Simulation summary

With r2SCAN, we obtain for PbF2 (I4/mmm) a net moment of 0.00 μB/atom.
Calculations on BaTi3Ga5 (C2/m) with r2SCAN yield a net moment of 0.00 μB/atom.
With r2SCAN, we obtain for Fe6C (P-3m1) a net moment of 2.21 μB/atom.
With r2SCAN, we obtain for ThMnFeAl2 (I-4m2) a net moment of 0.26 μB/atom.